{"formula": "TaMoCo5Pt", "sg": "P1", "xc": "DFT (r2SCAN)", "remark": "doubtful", "total energy with respect to the Amm2-ordered phase [meV/atom]": 0.540}
{"formula": "intermetallic MoAl", "sg": "#51", "xc": "optB86b-vdW", "N(E) within ~0.2 eV of E_F [states/eV per atom]": 0.568, "mean Fermi speed [10⁵ m/s]": 5.189}
{"formula": "CdI2-type HfTe2", "case": "under uniaxial strain of +0.8% in the [11-20] direction", "xc": "r²SCAN+D3(BJ)", "mean atomic volume [Å³/atom]": 30.8}
{"formula": "Ga4Al2P3As3", "sg": "Pm", "case": "+3.6% uniaxial strain along [100], other dimensions held", "xc": "GFN1-xTB (tight binding)", "ΔE vs. the undeformed cell [meV/atom]": 9.820, "σ (uniaxial, tension positive) [GPa]": 3.766}
{"formula": "C12H10P2Te2", "sg": "#1", "case": "at a pressure of 6 GPa", "xc": "rVV10", "mean atomic volume [Å³/atom]": 10.4}
{"formula": "Co2MgAsP", "sg": "#107", "xc": "HISS", "mean atomic volume [Å³/atom]": 13.1}
{"formula": "hafnium tantalum carbide Hf2Ta2C3", "sg": "#12", "xc": "DFT (PBEsol)", "enthalpy of formation [eV atom⁻¹]": -0.86}
{"formula": "full-Heusler Fe2TiGe", "sg": "#225", "xc": "DFT (PBEsol)", "enthalpy of formation [eV atom⁻¹]": -0.59}